When CH4N2Se (space group P21212) (at 1 GPa) is calculated with N12, the mean electron effective mass is 1.33 electron masses.

We ran DFT (PBEsol) on AgInGa5 (space group P4/mmm) (+2.4% biaxial strain in the (110) plane) and found that its volume is 19.8 Å³ per atom.

We ran HSE06@PBE on ordered Ge0.5Si0.5O2 (space group P-421m) (-0.8% biaxial strain in the (100) plane) and found that its computed band gap is 5.13 eV.

We ran HISS on FeNiPdPt (space group P2/m) and found that its computed band gap is 0.00 eV.

We ran PBEsol+D3(BJ) on C2H6N4O2 (space group P21/c) (remark: doubtful: it includes the strain energy of another functional's geometry) and found that its formation energy is -0.46 eV per atom.

When Sr4AsBr5 (space group C2/m) is calculated with DFT (r2SCAN), the volume is 36.6 Å³ per atom.

When CuPd4Se (space group C2/m) is calculated with hybrid DFT (HSE06), the computed band gap is 0.00 eV.

When ordered Hf3Te0.75S0.25 (space group P1) is calculated with DFT (r2SCAN), the computed band gap is 0.00 eV.

We ran DFT (PBEsol) on Cr3W2 (space group C2/m) and found that its bulk modulus is 291 GPa.

We ran DFT (PBEsol) on AuSi2 (space group I4/mmm) and found that its density of states within about 0.2 eV of the Fermi level is 0.437 states/eV per atom, its mean Fermi velocity is 9.835 10⁵ m/s and its energy relative to the Pbca structure is 370.5 meV/atom.

We ran DFT (r2SCAN) on Co6GeNi (space group P-6m2) (-0.75% biaxial strain in the (0001) plane) and found that its density of states within about 0.2 eV of the Fermi level is 0.806 states/eV per atom, its spin polarisation near the Fermi level is -60.61 %, its largest spin moment on one atom is 1.816 μB, its energy relative to the unstrained cell is 1.809 meV/atom and its mean in-plane stress, positive in tension is -3.347 GPa.

We ran DFT (r2SCAN) on MoWGe4 (space group F222) and found that its computed band gap is 0.00 eV.